1. zirconium nickel indium selenide (ZrNiInSe3) [No. 63], neutral Zr vacancy, periodic cell with 36 atoms: HISS density of states within about 0.4 eV of the Fermi level 0.367 states/eV per atom
2. intermetallic SrPt2In2 [No. 11], La dopant on a Sr site, with 25% lanthanum: SOGGA11 density of states within about 0.4 eV of the Fermi level 0.486 states/eV per atom